DFT results

BiScO₄ [P2/c, no. 13]
functional: a calculation of effective masses (r²SCAN on HSE06's structure, without spin-orbit coupling)
electron DOS mass: 0.45 m_0
valence-band DOS effective mass: 5.58 m_0
avg. mh*: 3.07 m_0
minimum interband spacing to the next-higher band over near-edge electron states: 1.49 eV
minimum directional electron effective mass: 0.37 m_0
electron effective mass in the heaviest direction: 0.77 m_0

ordered Cd₀.₅Zn₀.₅Se₀.₅S₀.₅ [R3m, no. 160]
functional: Boltzmann equation in r²SCAN
proportion of κL due to wave-like phonon tunnelling at 300 K (Boltzmann equation, r2SCAN): 1.77 %
max/min LTC anisotropy at 300 K (DFT-r2SCAN + BTE): 1.07
minimum over directions of the lattice thermal conductivity κl at 300 K from r2SCAN Boltzmann transport: 5.41 W/m·K
mean relative phonon linewidth at 300 K (BTE, r2SCAN): 3.23 %
average κL at 300 K (BTE, r2SCAN): 5.53 W/m·K

S₄N₂ [P4₂nm, no. 102]
functional: hybrid DFT (HSE06)
calculated smallest direct gap: 2.29 eV

CdTi₂O₅ [Cmcm, no. 63]
functional: hybrid DFT (HSE06)
electronic contribution to the dielectric constant: 3.48
lowest zone-center optical phonon frequency: 77 1/cm
maximum phonon frequency ω_max at Γ (with NAC): 1075 1/cm